wurtzite AlN, In_Al defect, defect charge of 0 | r2SCAN (remark: such values missed their lab check, which had only other elements) | mean Al 2p BE shift vs. defect-free bulk in the initial-state approximation (5 atoms 3.1 Å from the defect centre, lower-valued of 2 groups at this distance) -0.06 eV | initial-state Al 2p core-level binding energy shift relative to the pristine crystal, averaged over 3 atoms at 3.1 Å from the defect center (higher value of 2 inequivalent site types at that distance) -0.03 eV | Al 2p core-electron binding energy shift ΔCEBE referenced to defect-free bulk (initial-state model, mean of 4 atoms at a distance of 3.2 Å from the defect centre) -0.08 eV | initial-state Al 2p core-level shift ΔE_B with respect to the perfect crystal for the atom at 5.0 Å from the defect centre 0.09 eV
corundum (Al2O3), Sc_Al defect, defect charge of 0 | r2SCAN (remark: such values missed their lab check, which had only other elements) | initial-state Al 2p core-level shift ΔE_B with respect to the perfect crystal for the atom at 2.8 Å from the defect centre 0.00 eV | Al 2p core-electron binding energy shift ΔCEBE referenced to defect-free bulk (initial-state model, mean of 3 atoms at a distance of 2.9 Å from the defect centre) 0.03 eV | Al 2p core-electron binding energy shift ΔCEBE referenced to defect-free bulk (initial-state model, mean of 2 atoms at a distance of 3.2 Å from the defect centre) -0.03 eV | initial-state Al 2p core-level shift ΔE_B with respect to the perfect crystal for the atom at 3.7 Å from the defect centre 0.05 eV